We ran r²SCAN on Ti4MgC2P [P-6m2, no. 187] and found that its calculated band gap is 0.0 eV.
We ran SevenNet-l3i5 (machine-learned potential) on TiAs [P63/mmc, no. 194] (uniaxial strain ∥ [11-20]: +4.5%) and found that its energy relative to the unstrained cell is 8.634 meV/atom and its uniaxial stress, positive in tension is 3.598 GPa.